1. Ni2Ge [P6_3/mmc], zirconium replacing nickel (14-fold site), 1 out of 24: mBEEF (remark: doubtful: it includes the strain energy of another functional's geometry) ΔE_sub -0.16 eV
2. Zr3Fe [Cmcm]: SevenNet-0 (machine-learned potential) E_f -0.11 eV/atom
3. Sc2NO [C2/c], (001) slab, 11.1 Å thick layer: DFT (r2SCAN) mean distance to the closest neighbouring atom 2.176 angstrom, separation of the film's two opposite outermost atomic planes 8.970 angstrom, minimum interatomic distance 2.123 angstrom
4. CdHg3S4 [Pmn2_1], zinc replacing cadmium, 1 out of 4: DFT (r2SCAN) lattice parameter a 8.326 angstrom, lattice parameter b 7.214 angstrom, c-axis length 6.808 angstrom, average distance from the impurity site to the 4 nearest atoms 2.358 angstrom, change in average atomic volume -1.690 %
5. Ba2PtAuAl4 [Amm2], (010) slab, 8.5 Å thick layer: hybrid DFT (HSE06) average DOS within approximately ±0.2 eV of the Fermi level 0.400 states/eV per atom
6. Co2AuSn4 [R-3m], (0001) surface, 9.0 Å film: SCAN+rVV10 theoretical band gap 0.00 eV
7. HfZrMoZn [F-43m]: PET-OMAD-S (machine-learned potential) wavenumber of the lowest-lying optical phonon at the Brillouin zone centre (negative if imaginary) 149.1 1/cm
8. YRhInGa4 [P4/mmm]: DFT (r2SCAN) lattice parameter a 4.393 angstrom, c-axis length 6.847 angstrom
9. Co2Ga3 [P-3m1], mercury replacing gallium (11-fold site), x_Hg = 5.56%: DFT (r2SCAN) lattice parameter a 4.003 angstrom, c-axis length 4.896 angstrom, average distance from the impurity site to the 11 nearest atoms 2.742 angstrom, change in average atomic volume 1.709 %
10. AgHgSI [P2_12_12_1], (010) slab, 7.6 Å thick layer: hybrid DFT (HSE06) E_surf 0.08 J/m²
11. WRu4Al3 [I4/mmm], neutral missing aluminum atom (site 2 of 2), 32-atom host supercell: DFT (PBEsol) average DOS within approximately ±0.4 eV of the Fermi level 0.557 states/eV per atom
12. WAl12 [Im-3]: DFT (LDA) average DOS within approximately ±0.4 eV of the Fermi level 0.332 states/eV per atom